First-principles data

Within DFT-PBE, a 2D sheet of CuO2Sn (uniaxially strained by +1.6% along a shortest lattice vector) (remark: doubtful) is found to have an average DOS within approximately ±0.2 eV of the Fermi level of 0.236 states/eV per atom.

As5Fe3NiSb3 (Pm, monoclinic) was studied in DFT (r2SCAN), where its spin polarisation in the vicinity of the Fermi level equals -31.37 % and its largest local magnetic moment (spin contribution) equals 1.396 Bohr magnetons.

AgAlS2 (P3m1) (+2% uniaxial strain along [1-100], other dimensions held) was studied in DFT-PBEsol (remark: doubtful), where its electron band mass equals 0.37 m0.

lanthanum yttrium sulfide (P3m1, trigonal) was studied in DFT-PBEsol (remark: without LO-TO splitting), where its ω_max(Γ) equals 288 cm-1.

Mg4SSe2Te (Pmm2) was studied in DFT-PBE, where its calculated Eg equals 1.86 eV.

Cd3Se2Te (P3m1, trigonal) (shear strain of +2.4% between the [1-100] and [11-20] directions) was studied in DFT-PBEsol, where its E_strain equals 0.833 meV atom⁻¹ and its τ equals 0.388 GPa.

Ag2NiSn (Fm-3m, cubic) (pressurized to 3 GPa) was studied in DFT-PBEsol, where its cell parameter a equals 6.340 Å, its ρ equals 10.25 g cm⁻³, its average nearest-neighbor distance equals 2.745 Å, its d_min(Ag–first shell) equals 2.745 Å, its largest Ag–ligand distance in the first coordination shell equals 2.745 Å and its dilatation ΔV/V equals -2.351 %.

Within DFT-PBE, MnNiP (P-62m, hexagonal) is found to have an average DOS within approximately ±0.2 eV of the Fermi level of 0.644 states/eV per atom, a spin polarisation in the vicinity of the Fermi level of -55.16 % and a largest local magnetic moment (spin contribution) of 2.434 Bohr magnetons.